Computed values

1. CaI₂(0001) with a Mg₃Sb₂(0001) overlayer: r2SCAN+rVV10 separation work 0.239 J m-2, minimum interfacial distance 3.22 angstrom, interface dipole potential 0.609 eV
2. InP(110) with a NaTmS₂(101̄4) overlayer: r2SCAN+rVV10 separation work 0.647 J m-2, minimum interfacial distance 2.69 angstrom, interface dipole potential -1.04 eV
3. SrF₂(111) on a Rb₂PtS₂(011) substrate: r2SCAN+rVV10 with HSE06 band edges E_v(film) - E_v(substrate) -5.55 eV, E_c(film) - E_c(substrate) 1.11 eV
4. Ge₂PrRu₂ (I4/mmm): r²SCAN −ΔE for reaction with Mg(s) 0.07 eV per Mg atom, mass of Mg taken up in step 1 relative to initial sample mass 28.6 %
5. I4/m Nb4N5(100) on Fm-3m Ag(100): r2SCAN+rVV10 separation work 1.40 J m-2, minimum interfacial distance 2.36 angstrom, contact potential difference (CPD) -1.13 eV
6. Sr₃Ti₂O₇(001) with a hexagonal MoS₂(0001) overlayer, fit 2: r2SCAN+rVV10 separation work 0.456 J m-2, minimum interfacial distance 3.19 angstrom, interface dipole potential 0.660 eV
7. InGaAs₂(100) [zincblende (110)] with a TiC(100) overlayer: r2SCAN+rVV10 (remark: this method failed a lab check: work of separation) separation work 0.817 J m-2
8. ZnSe(110) with an Au(110) overlayer: r2SCAN+rVV10 (remark: this method failed a lab check: work of separation) separation work 0.877 J m-2
9. BaSnO₃(100) with a Ti₅Si₄(001) overlayer: r2SCAN+rVV10 (remark: this method failed a lab check: work of separation) separation work 3.10 J m-2
10. CuGaSe₂(110) with a ScF₃(110) overlayer: r2SCAN+rVV10 separation work 0.848 J m-2, minimum interfacial distance 1.98 angstrom, interface dipole potential 0.569 eV
11. I-43d Bi4Si3O12(110) on Pnma LaYO3(100): r2SCAN+rVV10 separation work 1.16 J m-2, minimum interfacial distance 2.05 angstrom, interface dipole potential 0.811 eV
12. hexagonal GaN(112̄0) on a TiO₂(101) [I4₁/amd] substrate, fit 2: r2SCAN+rVV10 with HSE06 band edges E_v(film) - E_v(substrate) 2.08 eV, E_c(film) - E_c(substrate) 1.68 eV [measured: the interface of GaN with TiO2: valence band offset 0.09 eV (GaN's edge is the higher, oxidised Ti film, XPS), conduction band offset 0.34 eV (GaN's edge is the higher, oxidised Ti film, XPS)]